r²SCAN+rVV10 predicts that the reaction Si-O + H2O → Si-OH + H-O of one molecule with one Si-O bond in low-k organosilicate glass (SiCOH) with a 2:3 CH3:Si ratio (Si27C18O45H54 supercell) (for one representative 1.63 Å Si–O bond, attacked Si coordinated by 3 O and 1 C, leaving O by 2 Si, Si–O–Si angle 145°) (remark: this method missed its lab check on reaction energies; the glass is a bond-switching model) has a ΔG_r (T = 25 °C, p_i = 1 bar for every gas) of 0.47 eV, a ΔG_r (T = 400 °C, p_i = 1 bar for every gas) of 1.06 eV and a ΔG_r (T = 900 °C, p_i = 1 bar for every gas) of 1.81 eV.
r²SCAN+rVV10 gives the reaction Si-H + H2O → Si-OH + H2 of one molecule with one Si-H bond in a-SiCN:H (39 at.% H, Si36N22C28H54) (one site selected as typical, initial bond length 1.49 Å, attacked Si linked to 1 H and 3 C, leaving-group H to 1 Si) (remark: this method missed its lab check on reaction energies; the glass is a bond-switching model) a Gibbs free energy of reaction at 25 °C with the byproduct released to the gas phase and each gas at 1 bar of -1.06 eV, a Gibbs free energy of reaction at 400 °C with the byproduct released to the gas phase and each gas at 1 bar of -0.96 eV and a Gibbs free energy of reaction at 900 °C with the byproduct released to the gas phase and each gas at 1 bar of -0.87 eV.